formula  case  functional  remark  result
amorphous mixed oxide of indium, gallium and zinc in the atomic proportions 4:2:3  Ga atom (bonded to 4 O; to 5 O without the defect; 2.82 Å from the defect) at an O vacancy holding one H (charge -1; as H on metal; the missing O was bonded to 3 In; nearest metals In at 1.7 Å, In at 2.1 Å, In at 2.3 Å, Ga at 3.0 Å and Zn at 3.1 Å)  DFT (r2SCAN)  not checked against measurements; a learned potential made the glass; it may ionize in a larger cell; metals trap two of the electrons, and in HSE06 such forms are almost never as stable as charge +1; without the cell's charged background, about 0.2 eV higher per unit of positive charge; with the core hole its sign may differ  Ga 1s binding energy shift without final-state effects, relative to the Ga average in the defect-free film -0.08 eV; initial-state Ga 1s core-level binding energy shift relative to the same atom in the defect-free structure -0.10 eV
gaseous Sb(OH)3⁺  doublet, cation of: trihydroxoantimony  ωB97X-D3(BJ)  -  centre-to-ligand Sb–O distance 1.892 Å; oxygen–antimony–oxygen angle 104 deg
a 2-atom Rh cluster on Si(100)-(2×1), with one H on each dimer atom  lowest form found, including any reaction with the surface  DFT (PBEsol)  the same calculation in r2SCAN+rVV10 missed its lab check; an atom lies within the surface; it reacts with the surface, and a lower structure may well be missing  cluster binding energy per atom vs. separated adatoms on the surface (positive = bound) 0.23 eV; formation energy per atom with respect to bulk metal 0.45 eV; Eb/n relative to isolated gas-phase atoms (positive = bound) 6.22 eV
loss of the CH₃C(O)CHC(CH₂)O ligand from adsorbed Rh(CH₃C(O)CHC(CH₂)O)(CO)₂, giving Rh(CO)₂* + CH₃C(O)CHC(CH₂)O*, on Rh(111)  -  rev-vdW-DF2  this method missed its lab check; DFT didn't follow the whole path  intrinsic activation energy of the surface step, from the adsorbed reactant 1.00 eV